DFT results

When ZB AlN containing 33.3% zinc and 16.7% vanadium (cation basis) (fully relaxed, single Al$_{24}$Zn$_{16}$V$_{8}$N$_{48}$ SQS) is calculated with r2SCAN (remark: not checked against measurements), the lattice parameter a is 4.454 Å.